First-principles data

r2SCAN, with independent particles predicts that hexagonal Sc3FeAl3Ge2 in P-62m, #189 has an imaginary part of the film's refractive index at 365 nm of 2.87 and a refractive index n of the film at 365 nm of 2.96. r2SCAN, with independent particles predicts that AuTlSb in Pna21 has an imaginary part of the film's refractive index at 365 nm of 3.29 and a refractive index n of the film at 365 nm of 1.77. r2SCAN, with independent particles predicts that cubic Ti3H4 in Fd-3m, #227 has an imaginary part of the film's refractive index at 365 nm of 3.01 and a refractive index n of the film at 365 nm of 2.22. r2SCAN with the gap of HSE06, with independent particles predicts that GaCrSe3 in Pnma has an imaginary part of the film's refractive index at 365 nm of 1.05 and a refractive index n of the film at 365 nm of 3.13. r2SCAN, with independent particles predicts that 4Hc-TaSe2 has an imaginary part of the film's refractive index at 365 nm of 1.23 and a refractive index n of the film at 365 nm of 3.31. r2SCAN+rVV10 with the gap of HSE06, with independent particles gives wurtzite InP in P63mc an imaginary part of the film's refractive index at 365 nm of 0.74 and a refractive index n of the film at 365 nm of 4.00. r2SCAN, with independent particles predicts that orthorhombic HfBi in Cmcm, #63 has an imaginary part of the film's refractive index at 365 nm of 2.69 and a refractive index n of the film at 365 nm of 3.18. r2SCAN, with independent particles predicts that monoclinic Sc3SbSe2 in C2/c, #15 has an imaginary part of the film's refractive index at 365 nm of 1.62 and a refractive index n of the film at 365 nm of 2.51. r2SCAN with the gap of HSE06, with independent particles predicts that ilmenite-type TlSbO3 has an imaginary part of the film's refractive index at 365 nm of 0.00 and a refractive index n of the film at 365 nm of 2.37. r2SCAN, with independent particles gives cubic Zr6Ru7Ga16 in Fm-3m, #225 an imaginary part of the film's refractive index at 365 nm of 1.87 and a refractive index n of the film at 365 nm of 2.49. r2SCAN, with independent particles gives cubic Zr6Cu16Al7 in Fm-3m, #225 an imaginary part of the film's refractive index at 365 nm of 2.16 and a refractive index n of the film at 365 nm of 2.24. r2SCAN+U with the gap of HSE06, with independent particles gives monoclinic NaCuO2 in C2/m, #12 an imaginary part of the film's refractive index at 365 nm of 0.18 and a refractive index n of the film at 365 nm of 2.72. r2SCAN+U with the gap of HSE06, with independent particles gives rhombohedral NaZn3V4O12 in R-3, #148 an imaginary part of the film's refractive index at 365 nm of 0.50 and a refractive index n of the film at 365 nm of 2.93. r2SCAN+U with the gap of HSE06, with independent particles gives MoF3 in R-3c an imaginary part of the film's refractive index at 365 nm of 0.00 and a refractive index n of the film at 365 nm of 1.72. r2SCAN, with independent particles gives hexagonal TiNb3S6 in P6322, #182 an imaginary part of the film's refractive index at 365 nm of 1.66 and a refractive index n of the film at 365 nm of 3.12. r2SCAN, with independent particles gives tetragonal Ba4Bi3O10 in I4/mmm, #139 an imaginary part of the film's refractive index at 365 nm of 0.43 and a refractive index n of the film at 365 nm of 2.07.